{"formula": "MgSnN2 (magnesium tin nitride)", "sg": "I-42d", "xc": "r2SCAN+rVV10", "mass per unit volume [g/cm³]": 5.13, "energy relative to competing phases [meV/atom]": 21, "energy of cohesion [eV/atom]": 4.24}
{"formula": "MgAl(BO3)(CO3)", "sg": "P2/c", "xc": "r2SCAN+rVV10", "mass per unit volume [g/cm³]": 3.34, "energy relative to competing phases [meV/atom]": 41, "energy of cohesion [eV/atom]": 6.26}
{"formula": "WB2S4", "sg": "R-3m", "xc": "r2SCAN+rVV10", "mass per unit volume [g/cm³]": 5.08, "energy relative to competing phases [meV/atom]": 13, "energy of cohesion [eV/atom]": 5.42}
{"formula": "PtCu7", "sg": "Fm-3m", "xc": "r2SCAN", "mass per unit volume [g/cm³]": 11.04, "energy relative to competing phases [meV/atom]": -7, "energy of cohesion [eV/atom]": 4.21, "D(E_F) [per eV per atom]": 0.24}
{"formula": "Fe3Rh2", "sg": "R-3m", "xc": "r2SCAN", "mass per unit volume [g/cm³]": 9.48, "energy relative to competing phases [meV/atom]": 60, "energy of cohesion [eV/atom]": 5.13, "D(E_F) [per eV per atom]": 0.51}
{"formula": "ScGeSi", "sg": "Cmcm", "xc": "r2SCAN", "mass per unit volume [g/cm³]": 4.58, "energy relative to competing phases [meV/atom]": 76, "D(E_F) [per eV per atom]": 0.38}
{"formula": "Sr2SnAsF3", "sg": "P3m1", "xc": "rev-vdW-DF2", "mass per unit volume [g/cm³]": 4.60, "energy relative to competing phases [meV/atom]": 65}
{"formula": "ordered In0.2Al0.8N", "sg": "I-4", "xc": "r2SCAN+rVV10", "mass per unit volume [g/cm³]": 4.33, "energy relative to competing phases [meV/atom]": 41, "energy of cohesion [eV/atom]": 5.49}
{"formula": "PtAg4", "sg": "I4/m", "xc": "r2SCAN", "mass per unit volume [g/cm³]": 12.39, "energy relative to competing phases [meV/atom]": 19, "energy of cohesion [eV/atom]": 3.44, "D(E_F) [per eV per atom]": 0.27}
{"formula": "ZnCl2 (zinc(II) chloride)", "sg": "Ibam", "measured": "ZnCl2 (phase not stated): density = 2.91 g/cm³ (specific gravity), cohesive energy = 2.67 eV per atom", "xc": "r2SCAN+rVV10", "mass per unit volume [g/cm³]": 3.00, "energy relative to competing phases [meV/atom]": 45, "energy of cohesion [eV/atom]": 2.81}
{"formula": "Tl2ZnSnTe4", "sg": "I-42m", "xc": "r2SCAN+rVV10", "mass per unit volume [g/cm³]": 7.26, "energy relative to competing phases [meV/atom]": -3, "energy of cohesion [eV/atom]": 2.86}
{"formula": "CsLiS", "sg": "P4/nmm", "xc": "r2SCAN", "mass per unit volume [g/cm³]": 3.64, "energy relative to competing phases [meV/atom]": -12, "energy of cohesion [eV/atom]": 3.12}
{"formula": "Ba3P", "sg": "C2/m", "xc": "LDA", "mass per unit volume [g/cm³]": 3.85, "energy relative to competing phases [meV/atom]": 78, "D(E_F) [per eV per atom]": 1.19}
{"formula": "Sn2TaSe2", "sg": "Fmm2", "xc": "rev-vdW-DF2", "mass per unit volume [g/cm³]": 7.88, "energy relative to competing phases [meV/atom]": 44, "D(E_F) [per eV per atom]": 0.49}
{"formula": "Lu2HfZrAuTl3", "sg": "P4mm", "xc": "r2SCAN", "mass per unit volume [g/cm³]": 13.03, "energy relative to competing phases [meV/atom]": 88, "energy of cohesion [eV/atom]": 4.09, "D(E_F) [per eV per atom]": 0.74}
{"formula": "NaBaTiTaO6", "sg": "R3m", "xc": "r2SCAN+rVV10", "mass per unit volume [g/cm³]": 6.46, "energy relative to competing phases [meV/atom]": 29, "energy of cohesion [eV/atom]": 6.55}